r²SCAN ΔSCF on r²SCAN+rVV10 geometries predicts that a Ti atom (in C6H18N3Ti; bonded to 3 N, and to Ge of the surface) of the adsorbed product of the step Ti(NMe2)4 → Ti(NMe2)3* + NMe2* on Ge(100)-p(2×2) (clean, buckled dimers) (θ = 0.78 nm⁻²) (remark: not checked against measurements; the product may have lower forms; less sure for a transition metal in a compound) has an initial-state part of the Ti 2p3/2 shift (relative to Ti bonded to 4 N in gaseous Ti(NMe2)4) of 2.14 eV. r²SCAN ΔSCF on r²SCAN+rVV10 geometries predicts that a Ti atom (bonded to 4 N, and to As of the surface) of intact adsorbed Ti(NMe2)4 on clean (110)-oriented GaAs surface (θ = 0.74 nm⁻²) (remark: not checked against measurements; less sure for a transition metal in a compound) has an initial-state part of the Ti 2p3/2 shift (relative to Ti bonded to 4 N in gaseous Ti(NMe2)4) of 2.59 eV. r²SCAN ΔSCF on r²SCAN+rVV10 geometries predicts that a surface Ti atom (bonded to 5 O, and to O of the adsorbate; 2.5 Å below the adsorbate-free surface's top heavy atom) beside intact adsorbed HCOOH on chlorinated rutile TiO2(110), with 2.6 terminal Cl and 2.6 bridging Cl per nm² (θ = 0.87 nm⁻²) (remark: its lab check passed, but had no case like this; the substrate's Ti line converged slowly; less sure for a transition metal in a compound) has an initial-state part of the Ti 2p3/2 shift (relative to the substrate's own line) of 0.13 eV.